Calculated properties

thulium-doped ZrO2, monoclinic P21/c polymorph, 6.25% cation-site substitution, 1.56% of O sites vacant as compensation (zero stress, one Zr30Tm2O63 special quasirandom structure (SQS)) was studied in r²SCAN+rVV10, where its mean Born charge of thulium equals 3.87 e, its mean Born charge of zirconium equals 5.27 e and its mean Born charge of oxygen equals -2.63 e.